amorphous Ga₂O₃, Ga atom (bonded to 5 O; 3.32 Å from the defect) at an O vacancy (charge 0; the missing O was bonded to 3 Ga; nearest metals Ga at 2.1 Å, Ga at 2.1 Å, Ga at 2.3 Å, Ga at 3.0 Å and Ga at 3.2 Å) / LAK on r²SCAN geometries (remark: such values missed their lab check; a learned potential made the glass) / C_Q (e²qQ/h) of ⁷¹Ga 17.5 MHz
amorphous In-Ga-Zn oxide (In:Ga:Zn = 1:4:1), Ga atom (bonded to 5 O; to 4 O without the defect; 2.39 Å from the defect) at an O vacancy holding two H (charge +2; as one H on metal and a hydroxyl; the missing O was bonded to 2 Ga and 1 Zn; nearest metals Ga at 1.8 Å, Ga at 1.9 Å, Zn at 2.6 Å, Ga at 2.9 Å and Ga at 3.7 Å) / HSE06 on r²SCAN geometries (remark: such values missed their lab check; a learned potential made the glass) / C_Q (e²qQ/h) of ⁷¹Ga -23.5 MHz
In-Ga-Zn oxide (amorphous, 1:2:1 metal atomic ratio), Ga atom (bonded to 4 O; 2.52 Å from the defect) at interstitial H (charge +1; as a hydroxyl; nearest metals Ga at 2.5 Å, Ga at 2.5 Å, Zn at 2.9 Å, In at 3.0 Å and In at 3.9 Å) / HSE06 on r²SCAN geometries (remark: such values missed their lab check; a learned potential made the glass) / C_Q (e²qQ/h) of ⁷¹Ga 21.9 MHz
amorphous indium-gallium oxide (1:2 In:Ga), Ga atom (bonded to 6 O; 3.77 Å from the defect) at an O vacancy holding one H (charge +1; as H on metal; the missing O was bonded to 1 In and 2 Ga; nearest metals Ga at 1.8 Å, Ga at 1.9 Å, In at 2.1 Å, Ga at 3.0 Å and Ga at 3.3 Å) / HSE06 on r²SCAN geometries (remark: such values missed their lab check; a learned potential made the glass) / C_Q (e²qQ/h) of ⁷¹Ga 6.0 MHz
In-Ga-Zn oxide (amorphous, 3:2:1 metal atomic ratio), Ga atom (bonded to 4 O; 3.90 Å from the defect) at interstitial H (charge -1; as a hydroxyl; nearest metals Ga at 2.6 Å, Ga at 2.6 Å, In at 2.6 Å, Ga at 2.6 Å and In at 2.7 Å) / HSE06 on r²SCAN geometries (remark: such values missed their lab check; a learned potential made the glass; it may ionize in a larger cell; metals trap two of the electrons, and in HSE06 such forms are almost never as stable as charge +1) / C_Q (e²qQ/h) of ⁷¹Ga -18.1 MHz
amorphous In-Ga-Zn oxide (In:Ga:Zn = 2:3:1), Ga atom (with a share of the trapped electrons; neighbours O at 1.85, 1.94 and 2.00 Å; nearest metal Ga at 2.47 Å; 0.93 Å from the defect) at an O vacancy (charge 0; the missing O was bonded to 2 Ga and 1 Zn; nearest metals Ga at 0.9 Å, Ga at 2.0 Å, Zn at 2.2 Å, Zn at 2.9 Å and Ga at 3.2 Å) / LAK on r²SCAN geometries (remark: such values missed their lab check; a learned potential made the glass; includes a lasting rearrangement of the glass) / C_Q (e²qQ/h) of ⁷¹Ga -24.3 MHz / asymmetry parameter η of the electric field gradient tensor 0.66
amorphous Ga-Zn oxide (Ga:Zn = 5:1), Ga atom (bonded to 4 O; 2.62 Å from the defect) at interstitial H (charge -1; as H on metal; nearest metals Ga at 1.5 Å, Ga at 2.4 Å, Ga at 2.6 Å, Ga at 3.0 Å and Ga at 3.1 Å) / HSE06 on r²SCAN geometries (remark: such values missed their lab check; a learned potential made the glass; usually not the lowest form at this charge) / C_Q (e²qQ/h) of ⁷¹Ga 11.3 MHz
amorphous Ga-Zn oxide (Ga:Zn = 2:1), Ga atom (bonded to 4 O; 3.11 Å from the defect) at an O vacancy holding one H (charge -1; as H on metal; the missing O was bonded to 2 Ga and 1 Zn; nearest metals Ga at 1.6 Å, Zn at 1.8 Å, Ga at 3.1 Å, Zn at 3.4 Å and Ga at 3.5 Å) / HSE06 on r²SCAN geometries (remark: such values missed their lab check; a learned potential made the glass; metals trap two of the electrons) / C_Q (e²qQ/h) of ⁷¹Ga 18.3 MHz
amorphous indium-gallium oxide (1:1 In:Ga), Ga atom (bonded to 5 O; to 4 O without the defect; 3.33 Å from the defect) at an O vacancy (charge +2; the missing O was bonded to 2 In and 1 Ga; nearest metals In at 2.3 Å, In at 2.4 Å, Ga at 3.3 Å, In at 3.4 Å and In at 3.6 Å) / HSE06 on r²SCAN geometries (remark: such values missed their lab check; a learned potential made the glass) / C_Q (e²qQ/h) of ⁷¹Ga 29.7 MHz
amorphous indium-gallium oxide (1:5 In:Ga), Ga atom (bonded to 4 O at 1.79 to 1.92 Å), defect-free, melt-quenched sample 3 / LAK on r²SCAN geometries (remark: such values missed their lab check; a learned potential made the glass) / C_Q (e²qQ/h) of ⁷¹Ga 14.4 MHz
amorphous gallium-zinc oxide (1:1 Ga:Zn), Ga atom (bonded to 4 O; 3.74 Å from the defect) at interstitial H (charge +1; as a hydroxyl; nearest metals Zn at 2.3 Å, Ga at 2.6 Å, Ga at 2.6 Å, Zn at 2.6 Å and Zn at 2.7 Å) / r²SCAN (remark: such values missed their lab check; a learned potential made the glass) / C_Q (e²qQ/h) of ⁷¹Ga 14.6 MHz / asymmetry parameter η of the electric field gradient tensor 0.44
amorphous In-Ga-Zn oxide (In:Ga:Zn = 1:3:6), Ga atom (bonded to 4 O at 1.79 to 1.89 Å), defect-free, quenched sample 5 / LAK on r²SCAN geometries (remark: such values missed their lab check; a learned potential made the glass; the sign means little, as η is near 1) / C_Q (e²qQ/h) of ⁷¹Ga -20.4 MHz